First-principles data

[r²SCAN+rVV10] TiCu3Te4 in P-43m: elastic modulus c11 = 54.3 GPa, elastic modulus c12 = 25.3 GPa, elastic modulus c44 = 15.6 GPa
[r²SCAN+rVV10] C3H6LiO7P in P-1: elastic modulus c45 = -0.2 GPa, elastic modulus c46 = -1.1 GPa, elastic modulus c56 = 1.0 GPa
[r2SCAN] TiP-type HfAs: elastic modulus c11 = 194 GPa, elastic modulus c12 = 96.1 GPa, elastic modulus c13 = 105 GPa, elastic modulus c33 = 224 GPa, elastic modulus c44 = 123 GPa
[r2SCAN] Ir5Nb4Ti in P4/mmm: elastic modulus c11 = 447 GPa, elastic modulus c12 = 141 GPa, elastic modulus c13 = 203 GPa, elastic modulus c33 = 445 GPa, elastic modulus c44 = 124 GPa, elastic modulus c66 = 57.8 GPa
[r²SCAN+U] 4H-BaMnO3 in P63/mmc: elastic modulus c11 = 243 GPa, elastic modulus c12 = 80.3 GPa, elastic modulus c13 = 59.4 GPa, elastic modulus c33 = 309 GPa, elastic modulus c44 = 70.7 GPa
[r2SCAN] B2 LuZn in Pm-3m: elastic modulus c11 = 113 GPa, elastic modulus c12 = 56.4 GPa, elastic modulus c44 = 62.0 GPa
[r2SCAN] RhBa2O4 in I41/acd: elastic modulus c11 = 218 GPa, elastic modulus c12 = 85.1 GPa, elastic modulus c13 = 68.3 GPa, elastic modulus c33 = 177 GPa, elastic modulus c44 = 41.1 GPa
[r²SCAN+rVV10] NH4F·NH3 in Pca21: elastic modulus c44 = 8.3 GPa, elastic modulus c55 = 7.3 GPa, elastic modulus c66 = 8.2 GPa
[r²SCAN+rVV10] ScYC in P21/m: elastic modulus c11 = 177 GPa, elastic modulus c12 = 50.5 GPa, elastic modulus c13 = 22.0 GPa, elastic modulus c22 = 177 GPa, elastic modulus c23 = 17.9 GPa, elastic modulus c33 = 123 GPa
[r²SCAN+rVV10] Rb3SbS4 in Pnma: elastic modulus c44 = 9.1 GPa, elastic modulus c55 = 7.9 GPa, elastic modulus c66 = 12.7 GPa
[r²SCAN+rVV10] C12H16N2O12 in P-1: elastic modulus c44 = 17.6 GPa, elastic modulus c55 = 31.1 GPa, elastic modulus c66 = 11.8 GPa, elastic modulus c14 = 10.7 GPa, elastic modulus c15 = 23.7 GPa, elastic modulus c16 = 12.7 GPa
[r2SCAN] CuSO4·H2O in P-1: elastic modulus c45 = -4.6 GPa, elastic modulus c46 = -2.0 GPa, elastic modulus c56 = -9.6 GPa